ZnO, C substitutional on O, charge 0, spin 1, about C1 symmetry, nucleus: Zn with 3 O at 1.96 to 2.00 Å and 1 C at 2.01 Å, 2.01 Å from the atom with the most spin by DFT-HSE06 (remark: the isotropic part lacks core polarization) -> ⁶⁷Zn HFC tensor eigenvalue of least magnitude 13.8 MHz, ⁶⁷Zn principal hyperfine coupling constant (intermediate in magnitude) 14.9 MHz, ⁶⁷Zn HFC tensor eigenvalue of greatest magnitude 28.6 MHz
monoclinic ZnGaInO4 [P2/m], defect pair of a Sn substitutional on In and a missing In atom, Ga and Zn ordered in rows, charge -1, spin 1/2, on the In site with 6 O at a mean 2.19 Å and the In site with 6 O at a mean 2.19 Å, about C1 symmetry, nucleus: Zn with 5 O at 1.97 to 2.20 Å, 2.02 Å from the atom with the most spin by DFT-HSE06 (remark: the isotropic part lacks core polarization) -> ⁶⁷Zn HFC tensor eigenvalue of least magnitude -13.6 MHz, ⁶⁷Zn principal hyperfine coupling constant (intermediate in magnitude) -19.2 MHz, ⁶⁷Zn HFC tensor eigenvalue of greatest magnitude -19.6 MHz